gaseous GeH3(OH)⁻, doublet, anion of: hydroxygermane; ωB97X-D3(BJ) (remark: the ion is at best metastable); highest spin population (Hirshfeld) on one monatomic H ligand of the Ge center 0.16; sum of Hirshfeld spin populations on O and H of the hydroxo ligand 0.23